DFT results

| Formula | Case | Functional | Remark | Result |
|---|---|---|---|---|
| interstitial H in amorphous In-Ga-Zn oxide (In:Ga:Zn = 1:3:6) | mean over O sites bonded to 1 In + 3 Zn | r²SCAN | a learned potential made the glass; not checked against measurements | energy referenced to the average over O sites, charge +1 -0.11 eV |
| P63mc phase of GaN incorporating 1.2×10²¹ Si atoms per cm³ in place of 2.78% of its Ga atoms | ordered neutral dopants, r2SCAN lattice parameters of the pristine host, site symmetry 3m | r²SCAN | not checked against measurements | mean NN distance d_NN of Si 1.783 Å; shift of Si away from its nominal lattice site 0.00 Å; average bond length of the replaced host atom before doping 1.948 Å |